Calculated properties

DFT-r2SCAN predicts that L21 TiNi2In has an average DOS within approximately ±0.2 eV of the Fermi level of 0.829 states/eV per atom and a mean Fermi speed of 2.963 10⁵ m/s.
DFT-PBEsol gives CuAu2Zn (P4mm) an average DOS within approximately ±0.2 eV of the Fermi level of 0.268 states/eV per atom, a mean Fermi speed of 11.40 10⁵ m/s, a C11 of 142.4 GPa, a C12 of 152.9 GPa, a C13 of 153.5 GPa and a C33 of 188.2 GPa.
r2SCAN+rVV10 predicts that Sr2MnO3 (Immm) has an average DOS within approximately ±0.2 eV of the Fermi level of 0.106 states/eV per atom, a spin polarization near E_F of 4.49 % and a maximum local spin moment of 3.216 Bohr magnetons.
r2SCAN+rVV10 predicts that GeSbS3 (R3m) has an average DOS within approximately ±0.2 eV of the Fermi level of 0.555 states/eV per atom, a polycrystalline shear modulus in the Voigt-Reuss-Hill approximation of 13.05 GPa, a Young's modulus E in the Hill approximation of 35.28 GPa, a C11 of 81.85 GPa, a C12 of 51.67 GPa and a C13 of 21.25 GPa.
PBEsol+SOC gives CaAg5 (P6/mmm) an average DOS within approximately ±0.2 eV of the Fermi level of 0.392 states/eV per atom.
DFT (LDA) gives hcp strontium (P6_3/mmc) an average DOS within approximately ±0.2 eV of the Fermi level of 1.427 states/eV per atom and a mean Fermi speed of 2.252 10⁵ m/s.
rev-vdW-DF2 predicts that B11 TiAu (P4/nmm) (+2.4% axial strain along [001] at fixed cross-section) has an average DOS within approximately ±0.2 eV of the Fermi level of 0.541 states/eV per atom, a mean Fermi speed of 4.225 10⁵ m/s, a total energy per atom referenced to zero strain of 6.245 meV/atom and a stress along the uniaxial loading direction (positive for tension) of 4.658 GPa.
DFT-PBEsol predicts that Ag2Al (I4/mmm) has an average DOS within approximately ±0.2 eV of the Fermi level of 0.231 states/eV per atom and a mean Fermi speed of 11.55 10⁵ m/s.